DFT results

Q: What does DFT-r2SCAN give for tetragonal Ca2Pd3CuGa4 [P-4m2] (remark: metallic, and in good metals electrons carry most of the heat)?
A: The K/G is 5.35, the v_l is 4.13 km s⁻¹, the v_t is 1.60 km s⁻¹, the mean sound speed is 1.81 km s⁻¹, the Debye temperature θ_D is 204 K and the minimum phonon thermal conductivity is 0.58 W/(m K).